{"formula": "GaVZr", "sg": "I4/mmm", "case": "with the lattice vectors of ZrVSn", "xc": "HSE06", "calculated energy band gap [eV]": 0.0}
{"formula": "Ni2TaP2", "sg": "P-3m1", "xc": "PBEsol+DMFT", "calculated energy band gap [eV]": 0.0}
{"formula": "K2PBr5", "sg": "I4mm", "xc": "r2SCAN", "calculated energy band gap [eV]": 2.6}
{"formula": "CuZrBa", "sg": "P4/nmm", "xc": "HISS+SOC", "calculated energy band gap [eV]": 0.0}